First-principles data

HSE12s run on Al₄GaInN₄P₂ (Cm, #8) finished: calculated band gap = 0.0 eV
HSEsol run on AlMnSi (Pnma, #62) finished: calculated lowest direct band-gap energy E_dir = 2.250 eV
MACE-MPA-0 (machine-learned potential) run on Sr2PdSe (R-3m) finished: volume = 31 Å3/atom
BEEF-vdW run on Ga₃InP₃As (P3m1, #156) finished: volume = 23 Å3/atom